Calculated properties

transition-state theory on r2SCAN+rVV10 (no better than guessing on published processes) gives the initial uptake of bis(ethylcyclopentadienyl)ruthenium after the inhibitor acetic acid (100 Pa; a layer with a one-molecule gap in each cell wherever it stays, which leaves SiOCH with none) on bare Co(0001) versus methylated amorphous SiO₂ (a model of SiOCH), with 2.8 Si-CH₃ and 1.4 OH per nm² (precursor at 10 Pa) (remark: this method missed its lab check on sticking probabilities; first steps on ideal surfaces, not a film's selectivity; one patch of a glass that a learned potential made; the limits are for a further step that takes 1 s or no time; the slab may have a lower form; this approach missed its lab check on selectivity; uptake on SiOCH may be too high) a lower bound on the base-10 logarithm of the uptake rate on Co(0001) relative to SiOCH at 150 °C of 3.4 and an upper limit of log10 of the uptake rate on Co(0001) over that on SiOCH at 150 °C of 7.4.